{"formula": "Cs2Pt(IO3)6", "sg": "R-3", "xc": "r2SCAN", "in-plane electron effective mass m*ab [m_e]": 14, "electron m* (∥ c) [m_e]": 15}
{"formula": "La3Ni2Zn9", "sg": "Immm", "xc": "r2SCAN", "theoretical electronic band gap [eV]": 0.00}
{"formula": "Bi(NO3)(SeO3)", "sg": "C2/c", "xc": "r2SCAN+rVV10", "theoretical smallest direct band-gap energy Eg,dir [eV]": 3.47, "theoretical E_gap with SO coupling [eV]": 3.26}
{"formula": "FeH2Cl2", "sg": "Cccm", "xc": "r2SCAN+U+rVV10", "theoretical smallest direct band-gap energy Eg,dir [eV]": 2.90}
{"formula": "Hf6ZnC4", "sg": "Cmcm", "xc": "r2SCAN", "electronic density of states at the Fermi level N(EF) [per eV per atom]": 0.29}
{"formula": "Ba(SH)2 (barium hydrosulfide)", "sg": "P-3m1", "xc": "r2SCAN+rVV10", "energy spacing of the two uppermost valence bands [eV]": 0.00}
{"formula": "C10H5F4MnO2", "sg": "P-1", "xc": "r2SCAN+rVV10", "theoretical electronic band gap [eV]": 3.37}
{"formula": "Zr6Pb2O", "sg": "P4/mnc", "xc": "r2SCAN", "colour parameter L*": 75, "redness (a*)": 2, "b* (CIELAB color)": 1, "C*": 2}